* a-In–Ga–Zn–O with cation ratio In:Ga:Zn = 4:2:3, In atom (with a share of the trapped electrons; neighbours O at 2.07, 2.21, 2.31 and 2.37 Å; nearest metal In at 2.75 Å; 5.71 Å from the defect) at interstitial H (charge -1; as a hydroxyl; nearest metals In at 2.6 Å, In at 2.7 Å, In at 3.0 Å, Zn at 3.0 Å and In at 3.2 Å): r²SCAN (remark: not checked against measurements; a learned potential made the glass; metals trap two of the electrons, and in HSE06 such forms are almost never as stable as charge +1; without the cell's charged background, about 0.2 eV higher per unit of positive charge; with the core hole its sign may differ) initial-state In 1s binding-energy shift (relative to its element's mean in the defect-free film) 0.35 eV, initial-state In 1s binding-energy shift (relative to the same atom without the defect) 0.09 eV
* a-In–Ga–Zn–O with cation ratio In:Ga:Zn = 4:1:1, In atom (bonded to 5 O and 1 H; to 6 O without the defect; 2.14 Å from the defect) at an O vacancy holding one H (charge +1; as H on metal; the missing O was bonded to 3 In and 1 Ga; nearest metals In at 2.2 Å, In at 2.2 Å, In at 2.3 Å, Ga at 2.4 Å and In at 3.1 Å): r²SCAN (remark: not checked against measurements; a learned potential made the glass; without the cell's charged background, about 0.2 eV higher per unit of positive charge; with the core hole its sign may differ) initial-state In 1s binding-energy shift (relative to its element's mean in the defect-free film) 0.15 eV, initial-state In 1s binding-energy shift (relative to the same atom without the defect) 0.32 eV
* a-InGaO (In:Ga = 1:1), In atom (neighbours O at 2.09, 2.14, 2.14, 2.18 and 2.24 Å; nearest metal In at 3.05 Å; 2.13 Å from the defect) at an O vacancy (charge +2; the missing O was bonded to 2 In and 1 Ga; nearest metals In at 2.1 Å, Ga at 2.5 Å, In at 2.6 Å, In at 3.2 Å and In at 3.3 Å): r²SCAN (remark: not checked against measurements; a learned potential made the glass; includes a lasting rearrangement of the glass; without the cell's charged background, about 0.2 eV higher per unit of positive charge; with the core hole its sign may differ) initial-state In 1s binding-energy shift (relative to its element's mean in the defect-free film) 0.57 eV, initial-state In 1s binding-energy shift (relative to the same atom without the defect) 0.72 eV
* a-In–Ga–Zn–O with cation ratio In:Ga:Zn = 2:1:2, In atom (bonded to 5 O; 2.51 Å from the defect) at interstitial H (charge +1; as a hydroxyl; nearest metals In at 2.5 Å, In at 2.7 Å, In at 2.8 Å, Zn at 2.8 Å and In at 2.9 Å): r²SCAN (remark: not checked against measurements; a learned potential made the glass; includes a lasting rearrangement of the glass; without the cell's charged background, about 0.2 eV higher per unit of positive charge; with the core hole its sign may differ) initial-state In 1s binding-energy shift (relative to its element's mean in the defect-free film) 0.06 eV, initial-state In 1s binding-energy shift (relative to the same atom without the defect) 0.24 eV
* a-In–Ga–Zn–O with cation ratio In:Ga:Zn = 5:1:3, In atom (bonded to 7 O; to 6 O without the defect; 3.54 Å from the defect) at an O vacancy (charge +2; the missing O was bonded to 2 In and 1 Zn; nearest metals Zn at 2.0 Å, In at 2.4 Å, In at 2.5 Å, In at 3.4 Å and In at 3.5 Å): r²SCAN (remark: not checked against measurements; a learned potential made the glass; without the cell's charged background, about 0.2 eV higher per unit of positive charge; with the core hole its sign may differ) initial-state In 1s binding-energy shift (relative to its element's mean in the defect-free film) 0.17 eV, initial-state In 1s binding-energy shift (relative to the same atom without the defect) 0.20 eV
* a-In–Ga–Zn–O with cation ratio In:Ga:Zn = 2:3:1, In atom (with a share of the trapped electrons; neighbours O at 2.19, 2.21, 2.35 and 2.39 Å; nearest metal Ga at 2.83 Å; 3.14 Å from the defect) at interstitial H (charge -1; as a hydroxyl; nearest metals Ga at 2.5 Å, Ga at 2.6 Å, Ga at 2.6 Å, In at 2.9 Å and In at 2.9 Å): r²SCAN (remark: not checked against measurements; a learned potential made the glass; it may ionize in a larger cell; metals trap two of the electrons, and in HSE06 such forms are almost never as stable as charge +1; without the cell's charged background, about 0.2 eV higher per unit of positive charge; with the core hole its sign may differ) initial-state In 1s binding-energy shift (relative to its element's mean in the defect-free film) 0.07 eV, initial-state In 1s binding-energy shift (relative to the same atom without the defect) -0.16 eV
* amorphous In<sub>2</sub>O<sub>3</sub> (a-In<sub>2</sub>O<sub>3</sub>), In atom (bonded to 6 O; 2.44 Å from the defect) at interstitial H (charge +1; as a hydroxyl; nearest metals In at 2.4 Å, In at 2.4 Å, In at 2.8 Å, In at 2.9 Å and In at 3.3 Å): r²SCAN (remark: not checked against measurements; a learned potential made the glass; without the cell's charged background, about 0.2 eV higher per unit of positive charge; with the core hole its sign may differ) initial-state In 1s binding-energy shift (relative to its element's mean in the defect-free film) 0.17 eV, initial-state In 1s binding-energy shift (relative to the same atom without the defect) -0.04 eV
* low-density amorphous InGaZnO<sub>4</sub> (5.53 g/cm³), In atom (neighbours O at 2.02, 2.10, 2.18 and 2.23 Å; H at 1.88 Å; nearest metal In at 3.24 Å; 1.88 Å from the defect) at an O vacancy holding two H (charge 0; as two H on metals; the missing O was bonded to 4 In; nearest metals In at 2.1 Å, In at 2.3 Å, In at 2.3 Å, In at 2.5 Å and Zn at 3.5 Å): r²SCAN (remark: not checked against measurements; a learned potential made the glass; the structure isn't a minimum in HSE06; with the core hole its sign may differ) initial-state In 1s binding-energy shift (relative to its element's mean in the defect-free film) 0.32 eV, initial-state In 1s binding-energy shift (relative to the same atom without the defect) 0.30 eV
* a-In–Ga–Zn–O with cation ratio In:Ga:Zn = 10:1:1, In atom (bonded to 5 O; 3.31 Å from the defect) at an O vacancy holding one H (charge +1; as H on metal; the missing O was bonded to 3 In and 1 Zn; nearest metals In at 2.1 Å, In at 2.2 Å, Zn at 2.4 Å, In at 2.8 Å and In at 3.4 Å): r²SCAN (remark: not checked against measurements; a learned potential made the glass; without the cell's charged background, about 0.2 eV higher per unit of positive charge; with the core hole its sign may differ) initial-state In 1s binding-energy shift (relative to its element's mean in the defect-free film) 0.06 eV, initial-state In 1s binding-energy shift (relative to the same atom without the defect) 0.24 eV
* a-In–Ga–Zn–O with cation ratio In:Ga:Zn = 1:1:2, In atom (neighbours O at 2.06, 2.09, 2.20, 2.21, 2.28 and 2.29 Å; nearest metal Ga at 2.90 Å), pristine structure from quench run 4: r²SCAN (remark: not checked against measurements; a learned potential made the glass) initial-state In 1s binding-energy shift (relative to its element's mean in the defect-free film) -0.23 eV
* a-In–Ga–Zn–O with cation ratio In:Ga:Zn = 2:1:1, In atom (bonded to 6 O; 3.86 Å from the defect) at an O vacancy (charge 0; the missing O was bonded to 1 In, 1 Ga and 2 Zn; nearest metals In at 1.5 Å, Ga at 1.8 Å, Zn at 1.8 Å, Zn at 2.8 Å and Ga at 3.7 Å): r²SCAN (remark: not checked against measurements; a learned potential made the glass; with the core hole its sign may differ) initial-state In 1s binding-energy shift (relative to its element's mean in the defect-free film) 0.15 eV, initial-state In 1s binding-energy shift (relative to the same atom without the defect) -0.04 eV
* a-InZnO (In:Zn = 5:1), In atom (bonded to 6 O; to 5 O without the defect; 3.02 Å from the defect) at an O vacancy (charge +2; the missing O was bonded to 2 In and 1 Zn; nearest metals In at 1.9 Å, Zn at 2.0 Å, In at 2.2 Å, In at 3.0 Å and In at 3.2 Å): r²SCAN (remark: not checked against measurements; a learned potential made the glass; the structure isn't a minimum in HSE06; without the cell's charged background, about 0.2 eV higher per unit of positive charge; with the core hole its sign may differ) initial-state In 1s binding-energy shift (relative to its element's mean in the defect-free film) 0.24 eV, initial-state In 1s binding-energy shift (relative to the same atom without the defect) -0.01 eV
* amorphous In-Ga-Zn oxide (In:Ga:Zn = 5:1:6), In atom (neighbours O at 2.11, 2.13, 2.16, 2.19 and 2.21 Å; nearest metal Zn at 3.17 Å; 2.5 Å from the defect) at interstitial H (charge +1; as a hydroxyl; nearest metals Zn at 2.5 Å, In at 2.5 Å, Ga at 2.6 Å, Zn at 2.7 Å and Zn at 3.0 Å): r²SCAN (remark: not checked against measurements; a learned potential made the glass; includes a lasting rearrangement of the glass; without the cell's charged background, about 0.2 eV higher per unit of positive charge; with the core hole its sign may differ) initial-state In 1s binding-energy shift (relative to its element's mean in the defect-free film) 0.58 eV, initial-state In 1s binding-energy shift (relative to the same atom without the defect) 0.25 eV
* amorphous In-Zn oxide (In:Zn = 1:3), In atom (bonded to 5 O; 3.98 Å from the defect) at interstitial H (charge -1; as H on metal; nearest metals In at 2.0 Å, In at 2.1 Å, Zn at 2.4 Å, Zn at 2.6 Å and Zn at 2.7 Å): r²SCAN (remark: not checked against measurements; a learned potential made the glass; usually not the lowest form at this charge; without the cell's charged background, about 0.2 eV higher per unit of positive charge; with the core hole its sign may differ) initial-state In 1s binding-energy shift (relative to its element's mean in the defect-free film) -0.06 eV, initial-state In 1s binding-energy shift (relative to the same atom without the defect) -0.07 eV
* a-In–Ga–Zn–O with cation ratio In:Ga:Zn = 3:1:1, In atom (bonded to 4 O; 3.79 Å from the defect) at interstitial H (charge +1; as a hydroxyl; nearest metals In at 2.6 Å, In at 2.6 Å, In at 3.0 Å, Ga at 3.2 Å and In at 3.8 Å): r²SCAN (remark: not checked against measurements; a learned potential made the glass; without the cell's charged background, about 0.2 eV higher per unit of positive charge; with the core hole its sign may differ) initial-state In 1s binding-energy shift (relative to its element's mean in the defect-free film) -0.10 eV, initial-state In 1s binding-energy shift (relative to the same atom without the defect) 0.03 eV
* amorphous In-Ga-Zn oxide (In:Ga:Zn = 1:3:2), In atom (bonded to 5 O; 3.51 Å from the defect) at an O vacancy (charge 0; the missing O was bonded to 1 In and 2 Ga; nearest metals Ga at 1.5 Å, Ga at 1.6 Å, In at 2.7 Å, Zn at 3.3 Å and In at 3.5 Å): r²SCAN (remark: not checked against measurements; a learned potential made the glass; with the core hole its sign may differ) initial-state In 1s binding-energy shift (relative to its element's mean in the defect-free film) -0.07 eV, initial-state In 1s binding-energy shift (relative to the same atom without the defect) -0.19 eV
* a-In–Ga–Zn–O with cation ratio In:Ga:Zn = 1:3:6, In atom (bonded to 5 O; 3.98 Å from the defect) at an O vacancy (charge 0; the missing O was bonded to 4 Zn; nearest metals Zn at 1.6 Å, Zn at 1.7 Å, Zn at 1.8 Å, Zn at 1.9 Å and Zn at 2.7 Å): r²SCAN (remark: not checked against measurements; a learned potential made the glass; with the core hole its sign may differ) initial-state In 1s binding-energy shift (relative to its element's mean in the defect-free film) 0.13 eV, initial-state In 1s binding-energy shift (relative to the same atom without the defect) 0.08 eV
* a-InZnO (In:Zn = 2:1), In atom (bonded to 6 O and 1 H; to 6 O without the defect; 2.10 Å from the defect) at interstitial H (charge -1; as H on metal; nearest metals In at 1.8 Å, In at 2.1 Å, In at 2.7 Å, Zn at 3.1 Å and Zn at 3.4 Å): r²SCAN (remark: not checked against measurements; a learned potential made the glass; usually not the lowest form at this charge; without the cell's charged background, about 0.2 eV higher per unit of positive charge; with the core hole its sign may differ) initial-state In 1s binding-energy shift (relative to its element's mean in the defect-free film) 0.42 eV, initial-state In 1s binding-energy shift (relative to the same atom without the defect) 0.03 eV
* a-InZnO (In:Zn = 1:1), In atom (bonded to 6 O; 2.58 Å from the defect) at an O vacancy holding two H (charge +2; as one H on metal and a hydroxyl; the missing O was bonded to 2 In and 1 Zn; nearest metals Zn at 1.9 Å, In at 2.0 Å, In at 2.3 Å, In at 3.2 Å and In at 3.4 Å): r²SCAN (remark: not checked against measurements; a learned potential made the glass; without the cell's charged background, about 0.2 eV higher per unit of positive charge; with the core hole its sign may differ) initial-state In 1s binding-energy shift (relative to its element's mean in the defect-free film) 0.12 eV, initial-state In 1s binding-energy shift (relative to the same atom without the defect) -0.01 eV
* a-In–Ga–Zn–O with cation ratio In:Ga:Zn = 1:4:1, In atom (bonded to 5 O; 2.70 Å from the defect) at interstitial H (charge -1; as H on metal; nearest metals Ga at 1.6 Å, Ga at 2.5 Å, In at 2.7 Å, Ga at 2.9 Å and Ga at 3.4 Å): r²SCAN (remark: not checked against measurements; a learned potential made the glass; usually not the lowest form at this charge; without the cell's charged background, about 0.2 eV higher per unit of positive charge; with the core hole its sign may differ) initial-state In 1s binding-energy shift (relative to its element's mean in the defect-free film) -0.09 eV, initial-state In 1s binding-energy shift (relative to the same atom without the defect) 0.22 eV
* amorphous In-Ga oxide (In:Ga = 3:1), In atom (bonded to 6 O; 3.31 Å from the defect) at interstitial H (charge -1; as a hydroxyl; nearest metals In at 2.6 Å, In at 2.6 Å, In at 3.2 Å, Ga at 3.2 Å and In at 3.3 Å): r²SCAN (remark: not checked against measurements; a learned potential made the glass; it may ionize in a larger cell; metals trap two of the electrons, and in HSE06 such forms are almost never as stable as charge +1; without the cell's charged background, about 0.2 eV higher per unit of positive charge; with the core hole its sign may differ) initial-state In 1s binding-energy shift (relative to its element's mean in the defect-free film) -0.50 eV, initial-state In 1s binding-energy shift (relative to the same atom without the defect) 0.09 eV
* a-In–Ga–Zn–O with cation ratio In:Ga:Zn = 1:1:4, In atom (with a share of the trapped electrons; neighbours O at 2.15, 2.17, 2.27, 2.36 and 2.53 Å; nearest metal In at 2.90 Å; 3.18 Å from the defect) at interstitial H (charge -1; as a hydroxyl; nearest metals Zn at 2.2 Å, Zn at 2.7 Å, In at 2.7 Å, Zn at 2.7 Å and Zn at 2.8 Å): r²SCAN (remark: not checked against measurements; a learned potential made the glass; it may ionize in a larger cell; metals trap two of the electrons, and in HSE06 such forms are almost never as stable as charge +1; without the cell's charged background, about 0.2 eV higher per unit of positive charge; with the core hole its sign may differ) initial-state In 1s binding-energy shift (relative to its element's mean in the defect-free film) 0.13 eV, initial-state In 1s binding-energy shift (relative to the same atom without the defect) -0.01 eV
* a-In–Ga–Zn–O with cation ratio In:Ga:Zn = 1:2:1, In atom (bonded to 6 O; 3.58 Å from the defect) at an O vacancy holding two H (charge 0; as two H on metals; the missing O was bonded to 1 Ga and 3 Zn; nearest metals Zn at 1.7 Å, Zn at 1.9 Å, Zn at 1.9 Å, Ga at 2.4 Å and In at 3.5 Å): r²SCAN (remark: not checked against measurements; a learned potential made the glass; includes a lasting rearrangement of the glass; with the core hole its sign may differ) initial-state In 1s binding-energy shift (relative to its element's mean in the defect-free film) -0.21 eV, initial-state In 1s binding-energy shift (relative to the same atom without the defect) -0.08 eV
* a-In–Ga–Zn–O with cation ratio In:Ga:Zn = 2:1:3, In atom (bonded to 6 O; 2.73 Å from the defect) at interstitial H (charge -1; as a hydroxyl; nearest metals Zn at 2.4 Å, Zn at 2.5 Å, In at 2.6 Å, In at 2.6 Å and In at 2.7 Å): r²SCAN (remark: not checked against measurements; a learned potential made the glass; metals trap two of the electrons, and in HSE06 such forms are almost never as stable as charge +1; includes a lasting rearrangement of the glass; without the cell's charged background, about 0.2 eV higher per unit of positive charge; with the core hole its sign may differ) initial-state In 1s binding-energy shift (relative to its element's mean in the defect-free film) 0.37 eV, initial-state In 1s binding-energy shift (relative to the same atom without the defect) 0.11 eV